[RPBE] chlorine atom in place of aluminum at the Σ5 [001](310) symmetric tilt grain boundary in L12 Al3Sc, one solute atom per 1.06 nm² (remark: not checked against measurements): segregation energy from a substitutional site in bulk Al3Sc (negative if bound) (most stable site) = -1.76 eV